Computed values

amorphous InGaZnO₄, O atom (bonded to 2 In and 1 Ga; 3.58 Å from the defect) at an O vacancy holding one H (charge -1; as H on metal; the missing O was bonded to 2 Ga and 1 Zn; nearest metals In at 2.0 Å, In at 2.1 Å, In at 2.4 Å, Ga at 2.8 Å and Ga at 3.5 Å) / LAK on r²SCAN geometries (remark: such values missed their lab check; a learned potential made the glass; it may ionize in a larger cell; metals trap two of the electrons, and in HSE06 such forms are almost never as stable as charge +1) / quadrupole coupling C_Q of ¹⁷O: 3.99 MHz
a-In–Ga–Zn–O with cation ratio In:Ga:Zn = 1:1:2, Zn atom (bonded to 5 O; 3.55 Å from the defect) at an O vacancy (charge 0; the missing O was bonded to 2 Ga and 1 Zn; nearest metals Ga at 1.6 Å, Ga at 1.6 Å, Zn at 2.4 Å, Zn at 3.2 Å and Zn at 3.6 Å) / LAK on r²SCAN geometries (remark: such values missed their lab check; a learned potential made the glass) / quadrupole coupling C_Q of ⁶⁷Zn: 24.2 MHz
gas-phase reaction SiH3(iPr) → SiH2 + C3H8 / ωB97M(2)//PBE0-D3(BJ) (remark: the same calculation in ωB97M-V missed its lab check) / activation enthalpy at 298 K (one step): 287.1 kJ/mol
amorphous Si₃N₄ surface with 4.3 NH₂ nm⁻² and 4.3 NH nm⁻², (dimethylamino)trimethylsilane adsorbed, 1.16 nm² periodic slab, gas held at 10 Pa / transition-state theory on HSE06-D3(BJ)//r²SCAN+rVV10 (remark: not checked against measurements; one patch of a glass that a learned potential made; the slab has a lower form) / log10 of the equilibrium fractional coverage by the intact molecule, ignoring reactions (250 °C): -7.2